Calculated properties

crystal & symmetry & theory & result \\
\hline
ordered CsMg₀.₅Zn₁.₅F₆ & R-3m, rhombohedral & r2SCAN & Cs 5p orbital occupancy per atom 6.0; occupied Cs 5p band center relative to the Fermi level -4.99 eV; Zn 3d orbital occupancy per atom 9.7; occupied Zn 3d band center relative to the Fermi level -4.22 eV; F 2p orbital occupancy per atom 5.7; occupied F 2p band center relative to the Fermi level -2.21 eV \\
Rb₂LiRuCl₆ & P-3m1, trigonal & r2SCAN+rVV10 & minimum Ru–Cl interatomic distance 2.38 Å; minimum Li–Cl interatomic distance 2.49 Å; minimum Rb–Cl interatomic distance 3.45 Å \\